Q: What does PBEsol on r²SCAN+rVV10 geometries give for the perovskite compound SrTiO3 ((001) film clamped to the lattice of SrRuO3, space group Cc, pseudocubic axes a ≤ b) (remark: this method missed its lab check; its symmetry isn't settled)?
A: The optical permittivity along a is 6.15, the optical permittivity along b is 6.14 and the optical permittivity along c is 6.27.